Calculated properties

[r2SCAN ΔSCF] amorphous InGaZnO4 with a low mass density of 5.53 g cm⁻³, In atom (neighbours O at 2.05, 2.07, 2.13, 2.13 and 2.17 Å; nearest metal Ga at 2.94 Å; 2.67 Å from the defect) at interstitial H (charge +1; as a hydroxyl; nearest metals In at 2.6 Å, In at 2.7 Å, Zn at 2.8 Å, Zn at 3.0 Å and In at 3.1 Å) (remark: not checked against measurements; a learned potential made the glass; without the cell's charged background, about 0.2 eV higher per unit of positive charge): EB(In 3d) − ⟨EB(In 3d, defect-free film)⟩ = 0.26 eV